Calculated properties

[r²SCAN+rVV10] CuInSi2As4 (I-4), neutral Cu vacancy: change of the net moment by a vacancy = 0.00 μB
[r2SCAN meta-GGA] SrCaPb2O6 (R3), neutral O vacancy: change of the net moment by a vacancy = 0.00 μB
[r2SCAN meta-GGA] Li18ScHf3Zr5N17 (P1), neutral N vacancy: change of the net moment by a vacancy = 0.99 μB
[r²SCAN+rVV10] cubic Ag6VCl8 (No. 225), neutral v_Ag defect: change of the net moment by a vacancy = 0.33 μB
[r2SCAN meta-GGA] Hf2TiNb4C5 (P3m1), neutral C vacancy: change of the net moment by a vacancy = 0.00 μB
[r2SCAN meta-GGA] trigonal SrSnTe2 (No. 164), neutral V_Sr defect: change of the net moment by a vacancy = 0.00 μB
[r2SCAN meta-GGA] ZnTa2O6 (P-31m), neutral O vacancy: change of the net moment by a vacancy = 0.00 μB
[r2SCAN meta-GGA] monoclinic Ti12O23(O2) (No. 8), neutral V_Ti defect: change of the net moment by a vacancy = 0.00 μB
[r2SCAN meta-GGA] DyRuBeB (P212121), neutral Dy vacancy (remark: 4f moments left out): change of the net moment by a vacancy = 0.00 μB
[r2SCAN meta-GGA] cubic Ag4Ir4O13 (No. 216), neutral V_O defect: change of the net moment by a vacancy = 0.00 μB
[r2SCAN meta-GGA] La2AuSb4 (P-4m2), neutral La vacancy: change of the net moment by a vacancy = 0.00 μB
[r2SCAN meta-GGA] Sc3SiS2 (Immm), neutral S vacancy: change of the net moment by a vacancy = 0.00 μB
[r2SCAN meta-GGA] TlNdSe2 (R-3m), neutral Se vacancy (remark: 4f moments left out): change of the net moment by a vacancy = 0.00 μB
[r2SCAN meta-GGA] tetragonal LiUN2 (No. 141), neutral V_N defect: change of the net moment by a vacancy = 1 μB
[r2SCAN meta-GGA] Be9C3N2 (Pnnm), neutral N vacancy: change of the net moment by a vacancy = 0.00 μB
[r2SCAN meta-GGA] monoclinic SrLa7Cr4Ru4O24 (No. 6), neutral V_O defect: change of the net moment by a vacancy = 0.00 μB
[r2SCAN meta-GGA] TaPtAl (P63/mmc), neutral Al vacancy: change of the net moment by a vacancy = 0.00 μB
[r2SCAN meta-GGA] YPt5Al (P4/mmm), neutral Pt vacancy: change of the net moment by a vacancy = 0.00 μB
[r2SCAN meta-GGA] hexagonal AcInO3 (No. 185), neutral V_O defect: change of the net moment by a vacancy = 0.00 μB
[r2SCAN meta-GGA] rhombohedral Ba2Ta15O32 (No. 148), neutral V_O defect: change of the net moment by a vacancy = 0.00 μB
[r2SCAN meta-GGA] orthorhombic Ti2FeCo3GaGe (No. 67), neutral V_Fe defect: change of the net moment by a vacancy = 1.97 μB
[r2SCAN meta-GGA] delafossite CuScO2 (R-3m), neutral O vacancy: change of the net moment by a vacancy = 0.00 μB
[r²SCAN+D4] trigonal Ho2YbN2 (No. 164), neutral V_N defect (remark: 4f moments left out): change of the net moment by a vacancy = 0.02 μB
[r2SCAN meta-GGA] SrNb3Cl3F6 (C2/m), neutral Nb vacancy: change of the net moment by a vacancy = 0.11 μB
[r²SCAN+rVV10] orthorhombic CsLu2CuTeSe3 (No. 36), neutral V_Te defect: change of the net moment by a vacancy = 0.00 μB
[r2SCAN meta-GGA] Mg4Pd12B (Im-3m), neutral Mg vacancy: change of the net moment by a vacancy = 0.00 μB
[r2SCAN meta-GGA] tetragonal Ni4Cu4GaAl7 (No. 123), neutral V_Cu defect: change of the net moment by a vacancy = 0.00 μB
[r2SCAN meta-GGA] Ca2Rh2Zn (Immm), neutral Ca vacancy: change of the net moment by a vacancy = 0.00 μB
[r2SCAN meta-GGA] LiHf2N3 (C2/m), neutral N vacancy: change of the net moment by a vacancy = 0.00 μB
[r2SCAN meta-GGA] monoclinic SrLa4Al6O16 (No. 6), neutral V_O defect: change of the net moment by a vacancy = 0.00 μB
[r²SCANh] trigonal In2WO6 (No. 150), neutral V_O defect: change of the net moment by a vacancy = 0.00 μB
[r2SCAN meta-GGA] Ba3Si4Se (Pnma), neutral Se vacancy: change of the net moment by a vacancy = 0.00 μB